## ScTi2N3(001) [Immm], outermost layer a half layer of ScN, subsurface TiN
r²SCAN results
surface energy: 2.16 J/m²